Computed values

formula  symmetry  method  remark  result
PdSe2 on MoSe2  -  HSE06 with r2SCAN's spin-orbit shift  -  computed lower sheet's gap 1.79 eV; computed upper sheet's gap 2.25 eV
NaMnAs (sodium manganese arsenide)  P4/nmm  r2SCAN meta-GGA  -  formation energy -0.69 eV per atom
Zn0.9375Cd0.0625S0.25Se0.75/In0.25Al0.75P on GaAs0.5P0.5(110)  -  HSE06 + SOC  -  hole barrier from the first layer into the second -0.222 eV; computed first layer's gap 2.42 eV; computed second layer's gap 2.16 eV
lithium cyanamide (101) [I4/mmm]/titanium dioxide (101) [P4_2/mnm] heterointerface  -  r2SCAN+rVV10 with HSE06 band edges  -  valence offset (film less substrate) 0.711 eV; conduction offset (film less substrate) 2.25 eV
germanium(110) [Fd-3m]/ScAlN2(110) [Pmc2_1] [wurtzite (10-10)]  -  r2SCAN+rVV10  -  work of separation 1.44 J/m²; shortest distance across 1.97 Å; interface dipole 1.95 eV
copper aluminum oxide (01-12) [R-3m]/AgScO2(01-12) [R-3m] heterointerface  -  r2SCAN+rVV10 with HSE06 band edges  -  valence offset (film less substrate) 0.825 eV; conduction offset (film less substrate) 0.800 eV
IrGe(001) [Pnma]/gallium phosphide (100) [F-43m]  -  r2SCAN+rVV10  -  shortest distance across 2.25 Å
monolayer MoTe2 on Pb(111)  -  r2SCAN+rVV10 with HSE06 band edges  this method failed a lab check: a barrier's change between two contacts, against spectra  electron barrier 0.499 eV; hole barrier 0.877 eV
platinum(111) [Fm-3m]/rhodium trifluoride (01-12) [R-3c]  -  r2SCAN+rVV10  -  shortest distance across 2.06 Å; interface dipole -2.16 eV
rhenium/indium arsenide (100) Schottky junction  -  r2SCAN meta-GGA  -  interface energy 1.46 J/m²
ZrS2 on PtTeSe  -  r2SCAN+rVV10 with HSE06 band edges  -  electron barrier from the lower sheet into the upper -0.417 eV
lanthanum lutetium oxide (001) [Pnma]/ScAlN2(010) [Pmc2_1] [wurtzite (10-10)] heterointerface  -  r2SCAN+rVV10 with HSE06 band edges  -  valence offset (film less substrate) -1.80 eV; conduction offset (film less substrate) 0.544 eV
bilayer with molybdenum diselenide on top of MoSi2N4  -  r2SCAN+rVV10  -  binding energy 18.9 meV/Å²; spacing 3.39 Å; interface dipole 0.146 eV
Ge2Si2O7  P21  r2SCAN meta-GGA  -  volume 15.3 Å³ per atom
TiNbNH  P3m1  r2SCAN meta-GGA  -  bulk modulus 217 GPa
molybdenum(110) [Im-3m]/silicon disulfide (010) [Ibam]  -  r2SCAN+rVV10  this method failed a lab check: work of separation  work of separation 1.70 J/m²